{"compound": "Th2NAsO", "space_group": "No. 8", "method": "HSE06", "energy of formation [eV/atom]": -2.44}